Calculated properties

Mn2Fe2Rh5Hg3 (I-4m2) was studied in r²SCAN, where its crystallographic density D_x equals 11.52 g cm⁻³, its ΔE vs. competing phases equals 50 meV atom⁻¹, its energy of cohesion equals 3.91 eV/atom and its density of states at the Fermi level equals 0.52 per eV per atom.
Mn6B2C (C2/m) was studied in r²SCAN (remark: the magnetic order is undecided), where its magnetic moment per atom equals 0.38 μB per atom.
Within r²SCAN, MgZn2CrN4 (I-42m) is found to have a crystallographic density D_x of 4.77 g cm⁻³, a ΔE vs. competing phases of 9 meV atom⁻¹ and an energy of cohesion of 3.88 eV/atom.
In19As14Te7 (P31m) was studied in r2SCAN+rVV10, where its crystallographic density D_x equals 5.59 g cm⁻³ and its ΔE vs. competing phases equals 40 meV atom⁻¹.